PW91 run on Mg₆ZnSe₇ (No. 166) finished: hole mass (harmonic mean over directions) = 0.676 m_e
PBEsol run on Li₂PbGeS₄ (No. 82), -3% (001) biaxial strain finished: hole mass (harmonic mean over directions) = 1.028 m_e, energy relative to the unstrained cell = 4.415 meV/atom, mean in-plane stress, positive in tension = -1.001 GPa
LDA run on Ge₃SSeTe (No. 156) (remark: doubtful) finished: hole mass (harmonic mean over directions) = 0.125 m_e
GFN1-xTB (tight binding) run on GeSi9 (R3m) finished: hole mass (harmonic mean over directions) = 0.288 m_e, shear modulus (Hill average) = 45.19 GPa, Young's modulus (Hill average) = 114.8 GPa, elastic constant C11 = 150.3 GPa, elastic constant C12 = 53.47 GPa